Computed values

formula; system; functional; remark; O K-edge σ_abs at peak 1 of 2 [Mb]; absolute height of the 2nd of 2 peaks in the oxygen K-edge absorption spectrum [Mb]
In-Zn-O in the amorphous phase (In:Zn at. ratio 5:1); "O atom (of a hydroxyl; neighbours Zn at 2.02 Å (which has 4 O), In at 2.18 Å (6 O), In at 2.37 Å (6 O); H at 0.992 Å; 0.99 Å from the defect) at interstitial H (charge +1; as a hydroxyl; nearest metals Zn at 2.4 Å, In at 2.6 Å, In at 2.7 Å, In at 3.0 Å and In at 3.1 Å), 1 eV line broadening, absolute energy scale set by the measured peak of ZnO"; r2SCAN with a full core hole; "not checked against measurements; a learned potential made the glass"; 0.85; 1.35